Simulation summary

Co5 Ni7 [Cmmm] | DFT (PBEsol) | theoretical band gap: 0.00 eV
Cs2 F6 La1 Na1 [I4/m] | hybrid DFT (HSE06) | theoretical band gap: 8.82 eV
C2 Ca1 F6 O6 S2 [R-3], (0001) plane strained biaxially by +2.4%, remaining dimensions unchanged | GW (G0W0@HSE06) | theoretical band gap: 10.59 eV
Ge3 S3 Sn2 Te2 [Cm] | DFT (PBEsol) | theoretical band gap: 0.26 eV
Hf2 Ru1 Ti1 [P4/mmm] | hybrid DFT (HSE06) | theoretical band gap: 0.00 eV
C10H6O6 [C2/c] | HSE06+D3(BJ) | theoretical band gap: 3.27 eV
C10H8N2Se2 [P21/c], on the lattice of C10H8N2S2 | DD-r2SCANH | theoretical band gap: 4.06 eV
Mg2ZnHgSSe3 [Pm], at 1 GPa | hybrid DFT (HSE06) | theoretical band gap: 1.90 eV
Al2 As2 Ga1 P1 [Imm2], (100)-plane biaxial strain: -3% | GW (G0W0@PBEsol) | theoretical band gap: 1.49 eV
Br5 C2 Cl6 Se1 Ta1 [Cmc2<sub>1</sub>] | DSH (remark: doubtful: the k-mesh, or the interpolation on it, may be too coarse) | theoretical band gap: 4.84 eV
CsCl-type InY | optB88-vdW | theoretical band gap: 0.00 eV
Be2 Cd2 Se1 Te3 [P3m1] | DFT (LDA) | theoretical band gap: 0.71 eV
Bi1 Cu2 O2 Se2 Y1 [Cmm2], at 15 GPa | DFT (PBEsol) | theoretical band gap: 1.42 eV
C<sub>2</sub>H<sub>5</sub>NO<sub>2</sub> [P2<sub>1</sub>], at 4 GPa | HSE06+D3 | theoretical band gap: 6.97 eV
AgInTe<sub>2</sub> (silver indium telluride) [P-4m2] | hybrid DFT (HSE06) | theoretical band gap: 0.67 eV [experiment: AgInTe2 (chalcopyrite, I-42d): band gap 0.96 eV]
Bi4SSeTe4 [R3m], -2% uniaxial strain along [11-20] | rev-vdW-DF2 | theoretical band gap: 0.16 eV
C<sub>5</sub>H<sub>5</sub>FBrN [P2<sub>1</sub>/m], at 6 GPa | rVV10 | theoretical band gap: 2.01 eV
Hf1 I2 Te2 [P-1] | HSE06+D3 | theoretical band gap: 1.57 eV
PtTeSe [P-3m1] | HSEsol | theoretical band gap: 0.00 eV
Mg1 Pd1 Zr1 [P-62m] | DFT (LDA) | theoretical band gap: 0.00 eV
Ga1 In1 O4 Sr1 [Imma], in the unit cell of BaInGaO<sub>4</sub> | hybrid DFT (HSE06) | theoretical band gap: 3.05 eV
Cd1 H12 O9 Te1 [R3] | hybrid DFT (HSE06) | theoretical band gap: 5.73 eV
PbGeSeO6 [P312], +1.5% uniaxial strain along [0001] | hybrid DFT (HSE06) | theoretical band gap: 3.51 eV
Al1 B2 P4 Sb1 [P3m1] | HSE12 | theoretical band gap: 0.00 eV
CdSn2Se3 [Immm] | DFT (r2SCAN) | theoretical band gap: 0.00 eV
Y2SSe2 [C2/m] | evGW@r2SCAN | theoretical band gap: 2.95 eV
CaMgF4 [Cmcm] | B1WC | theoretical band gap: 7.89 eV
GaSCl [Amm2], +0.75% biaxial strain in the (001) plane | HSE12 | theoretical band gap: 4.20 eV
Mg4 S7 Sn3 [Imm2] | DFT (PBEsol) | theoretical band gap: 0.24 eV
Cd4 Mg2 S1 Se4 Te1 [Cm], in the unit cell of Mg<sub>2</sub>Zn<sub>4</sub>Se<sub>4</sub>TeS | hybrid DFT (HSE06) (remark: doubtful: a control may not isolate what it is meant to, or may not be quite as described) | theoretical band gap: 2.10 eV
Ag2 Au1 Sn3 [P6<sub>3</sub>/mmc] | sX-LDA | theoretical band gap: 0.00 eV
Mg3Pb4S3Se4 [R3m], +3.38% shear strain between [11-20] and [0001] | DFT (PBEsol) | theoretical band gap: 0.16 eV